Calculated properties

| Crystal | Space group | System | Method | Remark | Result |
|---|---|---|---|---|---|
| monoclinic zirconium(IV) oxide | - | Ta_Zr, charge 0, spin 1/2, about C1 symmetry, nucleus: Zr with 7 O at 2.05 to 2.28 Å, 3.44 Å from the atom with the most spin | DFT-HSE06 | hardly checked against measurements for such a metal; the isotropic part is numerically unsure by about 3 MHz; the isotropic part lacks core polarization | smallest-magnitude principal value of the ⁹¹Zr hyperfine tensor -11.7 MHz; intermediate-magnitude principal value of the ⁹¹Zr hyperfine tensor -13.3 MHz; ⁹¹Zr principal hyperfine coupling constant of largest magnitude -14.0 MHz |
| ZnTe (F-43m) with N on 1.56% of the Te sites (2.8×10²⁰ cm⁻³) | - | periodic array of neutral dopants, at the undoped r2SCAN+rVV10 lattice, no spin-orbit coupling | TASK on r²SCAN geometries | not checked against measurements | εv − εF for the undoped host with a jellium background at matched hole concentration 0.104 eV |
| zinc-blende gallium monoarsenide | No. 216 | N_As-Te_As associate, in the q = +1 charge state | DFT-r2SCAN | - | Bader atomic charge at a single Ga site (distance to defect centre: 5.1 Å) 0.67 e; average Bader charge of 2 As atoms 5.1 Å from the defect center -0.67 e; average Bader charge of 2 As atoms 5.2 Å from the defect center -0.67 e; Bader atomic charge at a single As site (distance to defect centre: 5.9 Å) -0.67 e |
| CdTe (F-43m) with As replacing 3.12% of the Te atoms (4.5×10²⁰ cm⁻³) | - | neutral dopants in a periodic supercell, lattice constants fixed at the undoped r2SCAN+rVV10 values, without SOC | TASK on r²SCAN geometries | the same calculation in HSE06 missed its lab check | BM shift (undoped host, RBA, same hole density p) 0.241 eV; rigid-band m*_opt of the dopant-free host at matched hole concentration 0.619 m₀; unscreened plasma energy of the undoped host in the rigid-band approximation at the same hole concentration 1.00 eV |
| OH/H-terminated Ge(100)-(2×1) (one of each per dimer, all OH on the same side of the dimer row) | - | band of the Hf-N stretch of N bonded to two C and Hf (mixed with the rock of CH3 bonded to C; the highest in wavenumber of 3 such; one mode per cell) at the reacting site after the step O-H* + Hf(NEtMe)4 → O-Hf(NEtMe)3* + HNEtMe, 1.3 nm² supercell | r²SCAN+rVV10 | the product may have lower forms | mean length of the bonds involved in the stretch 2.013 Å; Cartesian interatomic force constant along the bond 19.8 eV/Å²; band composition (share of the assigned motion) 35 % |
| adsorbed Al(CH3)2F on Al-terminated NiAl(100) | - | - | optB88-vdW//rev-vdW-DF2 | the same calculation in rev-vdW-DF2 missed its lab check; some starts fell apart, so it may be short-lived | E_ads (negative if bound) -1.91 eV; ΔE_form (ref. Al(s), CH4(g), HF(g), H2(g)) -2.25 eV |
| the reaction Al(C2H5)I* → Al(C2H5)* + I* on Al/Cu-terminated η2-CuAl(001) (axes b < c < a) | - | - | RPBE//rev-vdW-DF2 | this method puts whole depositions too far uphill | reaction energy at infinite separation of the adsorbed species -0.15 eV |
| Te-site substitutional OH in a single layer of GaTe in vacuum | - | - | rev-vdW-DF2 | not checked against measurements | formation energy when neutral (from O2 gas, H2 gas and solid Te) -1.05 eV |
| rutile SnO2 | P42/mnm | Co on Sn's site, charge +1, spin 1, about C2v symmetry | r²SCAN on HSE06 geometries | the ground state is unsure | combined contribution of all cobalt atoms to the net spin magnetisation 0.78 electrons; combined contribution of all oxygen atoms to the net spin magnetisation 1.25 electrons; combined contribution of all tin atoms to the net spin magnetisation -0.03 electrons |
| (110) face of rutile TiO2 without adsorbates | - | ligand transfer O* + COCl2 → O-COCl* + Cl*, which hands Cl to a top Ti atom (originally bonded to 5 O), surface unit cell of 1.15 nm² | ωB97M-V//r²SCAN+rVV10 | not checked against measurements; sensitive to the slab's thickness | reactant adsorption energy before reaction (negative means binding) -0.92 eV; ΔE from the separated reactants to the product -2.42 eV |
| sapphire (aluminum(III) oxide) | - | Rh_Al, charge -1, spin 1/2, about C1 symmetry, nucleus: O with 3 Al at 1.81 to 1.94 Å and 1 Rh at 2.03 Å, 2.03 Å from the atom with the most spin, mean of 2 alike | r²SCAN on HSE06 geometries | in a test radical the isotropic part was over 25% off the all-electron value | a_iso(¹⁷O) -10.2 MHz; anisotropic ¹⁷O hyperfine coupling constant b (A∥ = a + 2b) -1.81 MHz |
| otherwise H-passivated Si(001)-(2 × 1) surface | - | reaction Ge2H5* + H* → GeH2* + GeH4(g) (elimination from an adsorbed fragment; the group's GeH3 leaves with the other site's H, and its Ge atom bonds to that site) at the two atoms of one dimer (Si-Ge2H5 and Si-H), 2.36 nm² surface cell | rev-vdW-DF2//r²SCAN+rVV10 | not checked against measurements; other bonds change too | reaction energy to the separated products 1.48 eV; E_adsorbed products − E_reactants, before desorption 1.24 eV; desorption energy of the gas-phase product 0.24 eV |
| OH-functionalized amorphous InGaZnO4 (6.9 groups/nm²) | - | reaction O-SnCl3* + H2O → O-SnCl2(OH)* + HCl (co-reactant's ligand exchange; following O-H* + SnCl4 → O-SnCl3* + HCl; the grafted Sn is bonded to one O and one OH of the surface), 1.16 nm² surface cell | RPBE//r²SCAN+rVV10 | not checked against measurements; one patch of a glass that a learned potential made | net energy change from isolated reactants to isolated products 0.47 eV |
| monoclinic hafnium(IV) oxide | - | Si_Hf-Ti_Hf associate, charge -1, spin 1/2, about C1 symmetry, nucleus: Hf with 7 O at 2.06 to 2.24 Å, 3.34 Å from the atom with the most spin | DFT-HSE06 | - | N↑ − N↓ in the atom's Voronoi cell 0.001 electrons; d-projected spin magnetization within the atom's PAW sphere 0.001 electrons |
| the reaction Ru(EtCp)(dmpd)* → Ru(dmpd)* + (EtCp)* on Ru(10-15) precovered with 5.9 CO per nm² | - | 1.69 nm² cell, dmpd: 2,4-dimethylpentadienyl | rev-vdW-DF2 | this method missed its lab check on clean surfaces' barriers; no saddle was found on the path | ΔE_max of the proposed path vs. adsorbed reactant 0.21 eV |
| gaseous Ga(MeCp)Me2 | - | name: dimethyl(methylcyclopentadienyl)gallium | G0W0@ωB97X-D3(BJ)//ωB97X-D3(BJ) | not checked against measurements | IE of occupied level 8, numbered from the top with degenerate levels merged 13.7 eV; IE of occupied level 9, numbered from the top with degenerate levels merged 14.0 eV; IE of occupied level 10, numbered from the top with degenerate levels merged 14.5 eV; IE of occupied level 11, numbered from the top with degenerate levels merged 14.7 eV; IE of occupied level 12, numbered from the top with degenerate levels merged 16.4 eV; IE of occupied level 13, numbered from the top with degenerate levels merged 17.4 eV |